DD-PBE0 on HSE06 geometries predicts that the barium–carbon complex (Ba_Hf–C_O) in monoclinic HfO₂ (space group No. 14) (charge +1, spin 1/2, on the O site with 3 Hf at a mean 2.08 Å, about C1 symmetry, nucleus: O with 1 C at 1.40 Å and 3 Hf at 2.23 to 2.40 Å, 1.4 Å from the atom with the most spin) (remark: this charge is never the stable one) has a ¹⁷O isotropic hyperfine coupling constant of -17.1 MHz, an A_dip(¹⁷O) (A∥ = A_iso + 2A_dip) of -17.9 MHz, a ¹⁷O quadrupole coupling constant of -6.71 MHz and a spin density integrated over the atom's Voronoi cell of 0.101 electrons.